DFT results

## Ta (space group Im-3m), He migration by the interstitial mechanism
RPBE on rescaled r2SCAN geometries results
remark: not checked against measurements
3D migration energy barrier Em without zero-point correction: 0.08 eV
activation energy for three-dimensional migration including r2SCAN zero-point energy: 0.07 eV

## WSi2 (space group I4/mmm), F migration by the interstitial mechanism
r2SCAN results
remark: not checked against measurements
3D migration energy barrier Em without zero-point correction: 0.66 eV
ZPE-corrected migration barrier for 3D diffusion: 0.65 eV

## VN (space group P-6m2), F migration by the interstitial mechanism, on the way F takes a site of N and pushes that atom out
RPBE on rescaled r2SCAN geometries results
remark: not checked against measurements; a lower path may have been missed
3D migration energy barrier Em without zero-point correction: 3.56 eV
activation energy for three-dimensional migration including r2SCAN zero-point energy: 3.51 eV

## intermetallic Ru2Al3 (space group I4/mmm, #139), interstitial P diffusion
r2SCAN+rVV10 on rescaled r2SCAN geometries results
remark: not checked against measurements
3D migration energy barrier Em without zero-point correction: 2.42 eV
activation energy for three-dimensional migration including r2SCAN zero-point energy: 2.40 eV

## V2AlC (space group P63/mmc), N migration by the interstitial mechanism
r2SCAN+rVV10 on rescaled r2SCAN geometries results
remark: not checked against measurements
3D migration energy barrier Em without zero-point correction: 3.94 eV
activation energy for three-dimensional migration including r2SCAN zero-point energy: 3.94 eV

## CoSi2 (cobalt silicide) (space group Fm-3m, #225), interstitial Ar diffusion, in its equilibrium configuration Ar kicks out a host Co atom and occupies its site
RPBE on rescaled r2SCAN geometries results
remark: not checked against measurements; the small cell strains the saddle, raising its energy; an unconverged hop may be higher; a lower path may have been missed
3D migration energy barrier Em without zero-point correction: 2.65 eV
activation energy for three-dimensional migration including r2SCAN zero-point energy: 2.64 eV